## AuGa2/Cd2SeTe (110) Schottky contact
r2SCAN with HSE06 band edges results
remark: this method failed a lab check: a barrier's change between two contacts on one III–V crystal; this method failed a lab check: a barrier's change between two nitrides or other such compounds on Si or Ge
ΦBn: 0.0208 eV
ΦBp: 1.08 eV

## tetragonal KInTe2 (110) covered by hexagonal Zn (10-10)
r2SCAN+rVV10 with HSE06 band edges results
remark: this method failed a lab check: a barrier's change between two metals on one substrate
ΦBn: 0.720 eV
ΦBp: 0.889 eV

## P6/mmm NdGa2(10-11) on P63/mmc LiO(10-10)
r2SCAN+rVV10 with HSE06 band edges results
remark: this method failed a lab check: a barrier's change between two metals on one substrate; 4f levels left out
ΦBn: 1.84 eV
ΦBp: 2.52 eV

## TiO2 (101) [I4_1/amd] covered by fluorite-type PrH2 (111)
r2SCAN+rVV10 with HSE06 band edges results
remark: this method failed a lab check: a barrier's change between two metals on one substrate; 4f levels left out
ΦBn: 0.0450 eV
ΦBp: 3.55 eV

## pyrochlore Gd2Ti2O7 (110) covered by fcc Cu (110), coincidence cell 2
r2SCAN+rVV10 with HSE06 band edges results
remark: this method failed a lab check: a barrier's change between two metals on one substrate; 4f levels left out
ΦBn: 0.722 eV
ΦBp: 3.77 eV

## cubic MnSe (100) covered by fcc Al (100)
r2SCAN+rVV10 with HSE06 band edges results
remark: this method failed a lab check: a barrier's change between two metals on one substrate
ΦBn: 1.01 eV
ΦBp: 1.19 eV

## cubic SrTiO3 (100) covered by fcc Pt (100), coincidence cell 4
r2SCAN+rVV10 with HSE06 band edges results
remark: this method failed a lab check: a barrier's change between two metals on one substrate
ΦBn: 0.883 eV
ΦBp: 2.45 eV
experiment: Pt on SrTiO3: Schottky barrier for electrons 1.1 eV

## Ag (111) bonded to tetragonal zirconia-type ZrO2 (101)
r2SCAN+rVV10 with HSE06 band edges results
ΦBn: 1.56 eV

## Pm-3m RuAl(100) on Cmce LaOS(201)
r2SCAN+rVV10 with HSE06 band edges results
remark: this method failed a lab check: a barrier's change between two metals on one substrate
ΦBn: 0.901 eV
ΦBp: 1.61 eV

## Ag (111) bonded to corundum-type In2O3 (11−20)
r2SCAN+rVV10 with HSE06 band edges results
ΦBn: -0.403 eV
experiment: Ag on In2O3: Schottky barrier for electrons 0.22 eV (single crystal, melt-grown, cleaved in ultrahigh vacuum)

## tetragonal BaTiO3 (100) covered by hexagonal Hf (0001)
r2SCAN+rVV10 with HSE06 band edges results
remark: this method failed a lab check: a barrier's change between two metals on one substrate
ΦBn: 0.0815 eV
ΦBp: 3.20 eV

## Sn(100) on ZnTiO3(10−14) (ilmenite structure)
r2SCAN+rVV10 with HSE06 band edges results
ΦBn: 0.910 eV

## tetragonal Sr2TiO4 (001) covered by cubic ScSe (100), coincidence cell 2
r2SCAN+rVV10 with HSE06 band edges results
remark: this method failed a lab check: a barrier's change between two metals on one substrate
ΦBn: 0.0404 eV
ΦBp: 3.49 eV

## P63/mmc Re(10-11) on F-43m GaP(110)
r2SCAN+rVV10 with HSE06 band edges results
remark: this method failed a lab check: a barrier's change between two metals on one substrate
ΦBn: 1.10 eV
ΦBp: 1.11 eV

## half-Heusler VFeSb (100) covered by tetragonal TiAl (110)
r2SCAN+rVV10 with HSE06 band edges results
remark: this method failed a lab check: a barrier's change between two metals on one substrate
ΦBn: 0.608 eV
ΦBp: 0.837 eV

## monoclinic MgWO4 (010) covered by tetragonal MoO2 (100)
r2SCAN+rVV10 with HSE06 band edges results
remark: this method failed a lab check: a barrier's change between two metals on one substrate
ΦBn: 1.07 eV
ΦBp: 3.74 eV